Computed values

Formula; Space group; Case; Method; Remark; Mean electron effective mass [electron masses]; expt.
SnGeO₄; Pmn2₁; +2% uniaxial strain along [100], other dimensions held; DFT-PBEsol; -; 0.17; -
Al₂GaN₃; P3m1; +1.5% shear strain between [11-20] and [1-100]; DFT-PBE; -; 0.24; -
cubic potassium niobium oxide; -; on the lattice of RbNbO3; WC; -; 0.38; -
Mo₃WTe₈; Imm2; +1.5% uniaxial strain along [001]; rVV10; doubtful; 0.56; -
TiSiC₂; P6₃mc; -; DFT-PBE; -; 0.38; -
rutile titania; P4₂/mnm; -; WC; doubtful; 0.84; TiO2 (anatase, I41/amd): electron mass 1 m_e (single crystal)
MoVTaO₈; Cm; -1.5% biaxial strain in the (100) plane; DFT (r2SCAN); -; 1.22; -
Ti₃SrBa₂O₉; Amm2; -; DFT-PBEsol; -; 0.64; -
rhombohedral lanthanum orthoferrite; -; -3% biaxial strain in the (0001) plane; DFT-PBE; -; 1.25; -
TiSnPb₂O₆; R3m; -; LAK; -; 1.19; -
AgNO₂ (silver nitrite); Imm2; -; DFT (LDA); -; 1.38; -
CdZnSe2; P3m1; -; DFT (LDA); -; 0.06; -
Sn2BiTaO6; Pmm2; -; r2SCAN+rVV10; -; 0.64; -
Zr₃Hf₂O₁₀; R3̄m; at 2 GPa; DFT-PBEsol; -; 0.84; -
Ge₃SiO₈; P2; +1% biaxial strain in the (001) plane; DFT-PBE; -; 0.24; -
CsCl-type thallium(I) bromide; -; on the lattice of TlI; DFT-PBE; -; 0.24; unstrained TlBr (Pm-3m): electron mass 0.52 m_e (polaron mass, low temperature, cyclotron resonance)
ScNbO₄ (scandium niobate); Cmmm; on the lattice of YNbO4; DFT-PBEsol; -; 0.91; -
ScGeBi₃Se₇; P3m1; -; GLLB-SC; -; 0.21; -
CaZrO₃ (calcium zirconium oxide); Cm; -; vdW-DF2; -; 1.23; -
Sn₂AgIrHf₂; R3m; -0.8% uniaxial strain along [1-100]; DFT-PBE; doubtful; 0.43; -
tetragonal perovskite PTO; -; -; TPSS; doubtful; 0.82; -
In₂YBN₄; Cm; at 6 GPa; AM05; -; 0.27; -
LaOCl (lanthanum oxychloride); P4/nmm; -; DFT-PBEsol; -; 0.70; -
21R-silicon carbide; R3m; +0.8% biaxial strain in the (10-10) plane; GFN1-xTB (tight binding); doubtful; 0.57; unstrained SiC (phase not stated): electron mass 0.6 m_e